Simulation summary

We ran PET-MAD-S 1.6 (machine-learned potential) on orthorhombic RhAsSe (Pca21) and found that its enthalpy of formation is -0.67 eV/atom.